Computed values

- Mg2SSe in R-3m, +0.5% biaxial strain in the (0001) plane: PBEsol E(ε) − E(0) 0.423 meV/atom, mean in-plane normal stress in the tension-positive convention 0.750 GPa
- AsNbP in C2/m, [001]–[010] shear strain: +2.4%: SevenNet-0 (machine-learned potential) E(ε) − E(0) 1.308 meV/atom, tangential stress 1.009 GPa
- HfGeO4 in I41/a, +1.2% biaxial strain in the (001) plane: SevenNet-l3i5 (machine-learned potential) E(ε) − E(0) 4.040 meV/atom, mean in-plane normal stress in the tension-positive convention 5.047 GPa
- AcO6ScTe in P312, +2% [0001] uniaxial strain: revTPSS E(ε) − E(0) 1.722 meV/atom, uniaxial stress (+ tensile, − compressive) 2.132 GPa
- CaBi intermetallic in P6_3/mmc, under biaxial strain of +1.6% in the (0001) plane, other dimensions fixed: HSE06 (remark: doubtful) E(ε) − E(0) 4.841 meV/atom
- B2NP in I-42d, under biaxial strain of -1.2% in the (001) plane: PBEsol E(ε) − E(0) 4.316 meV/atom, mean in-plane normal stress in the tension-positive convention -6.793 GPa
- SiS2 (silicon disulfide) in Pna2_1, under biaxial strain of +1.5% in the (001) plane: PET-OMAD-S (machine-learned potential) E(ε) − E(0) 1.879 meV/atom, mean in-plane normal stress in the tension-positive convention 0.908 GPa
- Be2CdZn2S5 in R3m, +3% biaxial strain in the (11-20) plane, other dimensions held: r²SCAN+D4 E(ε) − E(0) 19.14 meV/atom, mean in-plane normal stress in the tension-positive convention 5.218 GPa